DFT results

Ag1 Al2 Au1 (No. 6), SL with (m, n) = (1, 1) by SCAN -> DOS near EF (about ±0.4 eV) 0.219 states/eV per atom
Au1 Cu1 In2 Pd6 (No. 5), SL with (m, n) = (1, 1) by r2SCAN -> DOS near EF (about ±0.4 eV) 0.378 states/eV per atom
Pd2S (P63/mmc) by r2SCAN -> DOS near EF (about ±0.4 eV) 0.522 states/eV per atom, Hill shear modulus 37.32 GPa, isotropic Young's modulus in the Voigt–Reuss–Hill (VRH) scheme 103.1 GPa, c11 169.8 GPa, c12 123.8 GPa, c13 128.7 GPa
MgZrCo2Ni2 (Imm2), 1 + 1 superlattice by PBEsol -> DOS near EF (about ±0.4 eV) 0.987 states/eV per atom, DOS spin polarization near EF -28.29 %, maximum local spin moment 0.727 Bohr magnetons, magnetocrystalline anisotropy energy E_MCA (positive favors an easy axis) 0.015 meV per atom, MCA energy density (+ easy axis, − easy plane) 0.191 MJ/m³, orbital magnetic moment μL of the most magnetic species 0.050 Bohr magnetons
Al2 Co2 Sc1 (No. 139) by HSE06 -> DOS near EF (about ±0.4 eV) 0.383 states/eV per atom
D022 VPd3 (I4/mmm) by r2SCAN -> DOS near EF (about ±0.4 eV) 0.910 states/eV per atom, DOS spin polarization near EF 37.16 %, maximum local spin moment 1.408 Bohr magnetons
YLuBiO2 (Cmme), 2 + 2 superlattice by r2SCAN -> DOS near EF (about ±0.4 eV) 0.082 states/eV per atom
TiIr5 (Cmmm) by LDA -> DOS near EF (about ±0.4 eV) 0.831 states/eV per atom
Nb5 Pd1 (No. 123) by AM05 -> DOS near EF (about ±0.4 eV) 1.051 states/eV per atom
Al2 Gd1 (No. 227) by PBEsol -> DOS near EF (about ±0.4 eV) 0.623 states/eV per atom, DOS spin polarization near EF -24.28 %, maximum local spin moment 6.926 Bohr magnetons
Si4 Ti1 Zr1 (No. 38), SL with (m, n) = (1, 1) by r2SCAN -> DOS near EF (about ±0.4 eV) 0.257 states/eV per atom
Cu1 Ta1 Ti1 (No. 129) by PBEsol -> DOS near EF (about ±0.4 eV) 0.888 states/eV per atom
Mo1 V8 W1 (No. 83), SL with (m, n) = (1, 1) by WC -> DOS near EF (about ±0.4 eV) 1.348 states/eV per atom
Sb1 Ta3 (No. 223) by HSE06 -> DOS near EF (about ±0.4 eV) 0.360 states/eV per atom
L12 NbCo3 by LDA -> DOS near EF (about ±0.4 eV) 1.151 states/eV per atom
Mo4C3 (R-3m) by SOGGA -> DOS near EF (about ±0.4 eV) 0.564 states/eV per atom
L10 VPt by LDA -> DOS near EF (about ±0.4 eV) 0.804 states/eV per atom
Ti3Al (Pmmn) by LDA -> DOS near EF (about ±0.4 eV) 1.103 states/eV per atom
Bi1 Sb1 Sc3 Te1 (No. 13), SL with (m, n) = (2, 2) by vdW-DF3-opt1 -> DOS near EF (about ±0.4 eV) 0.465 states/eV per atom
Cu1 Fe3 Sb4 Te4 (No. 6) by HSE06 (remark: not the ground state) -> DOS near EF (about ±0.4 eV) 0.071 states/eV per atom, DOS spin polarization near EF -30.33 %, maximum local spin moment 2.952 Bohr magnetons
Fe1 Pd3 Pt4 (No. 139) by SOGGA -> DOS near EF (about ±0.4 eV) 1.113 states/eV per atom, DOS spin polarization near EF -12.78 %, maximum local spin moment 3.212 Bohr magnetons
TaMoRh2 (P4/mmm), 4 + 4 superlattice by PBEsol -> DOS near EF (about ±0.4 eV) 0.718 states/eV per atom
B3 Co1 Hf1 (No. 63) by rVV10 -> DOS near EF (about ±0.4 eV) 0.248 states/eV per atom
Al1 Cd2 Hf1 Pd4 (No. 129), SL with (m, n) = (2, 2) by vdW-DF2 -> DOS near EF (about ±0.4 eV) 0.475 states/eV per atom
Mo1 Pt2 (No. 71) by PBEsol -> DOS near EF (about ±0.4 eV) 0.587 states/eV per atom
Al4 Cd1 Mg1 Y6 (No. 123), SL with (m, n) = (1, 1) by HSE06 -> DOS near EF (about ±0.4 eV) 0.412 states/eV per atom
Cu2 Li1 P2 Y1 (No. 164) by LDA -> DOS near EF (about ±0.4 eV) 0.099 states/eV per atom
Fe1 Nb2 (No. 139) by r2SCAN -> DOS near EF (about ±0.4 eV) 0.754 states/eV per atom, DOS spin polarization near EF 23.68 %, Hill shear modulus 54.57 GPa, isotropic Young's modulus in the Voigt–Reuss–Hill (VRH) scheme 148.0 GPa, c11 254.3 GPa, c12 125.0 GPa
Ge4 Ni1 Pt1 (No. 10), SL with (m, n) = (1, 1) by HISS -> DOS near EF (about ±0.4 eV) 0.259 states/eV per atom
Cu1 Ga1 Ti4 Zn6 (No. 13), SL with (m, n) = (2, 2) by r2SCAN -> DOS near EF (about ±0.4 eV) 0.446 states/eV per atom, DOS spin polarization near EF 1.44 %, maximum local spin moment 1.166 Bohr magnetons
Cr4 Mo1 W1 (No. 216), SL with (m, n) = (1, 1) by LDA -> DOS near EF (about ±0.4 eV) 1.357 states/eV per atom
hcp Ru (P63/mmc) by N12 -> DOS near EF (about ±0.4 eV) 0.857 states/eV per atom